LiNbO3-type zinc metagermanate in R3c
functional: r2SCAN+rVV10
calculated E_gap: 2.52 eV

La3SbSe6 in Cmc21
functional: r2SCAN+rVV10
net magnetization: 0.00 μB/atom

Ga3O3(AsO4) in R3m
functional: r2SCAN meta-GGA
calculated density: 5.18 g cm⁻³
energy relative to competing phases: 16 meV atom⁻¹
cohesive energy: 4.68 eV atom⁻¹

OF2 (oxygen difluoride) in Pnma
functional: HSE06+D3
calculated E_gap: 6.21 eV